First-principles data

SrAg2ZrSn2 in R3m, #160 was studied in MACE-MPA-0 (machine-learned potential), where its lowest zone-centre optic mode frequency (negative when imaginary) equals 51.66 cm-1.

Within PET-OMat-S (machine-learned potential), LaFe5 in P6/mmm, #191 is found to have a lowest zone-centre optic mode frequency (negative when imaginary) of 87.52 cm-1.

anatase TiO2 was studied in GFN1-xTB (tight binding), where its lowest zone-centre optic mode frequency (negative when imaginary) equals -77.93 cm-1.

Within CHGNet 0.3.0 (machine-learned potential), wurtzite GaP is found to have a lowest zone-centre optic mode frequency (negative when imaginary) of 57.19 cm-1.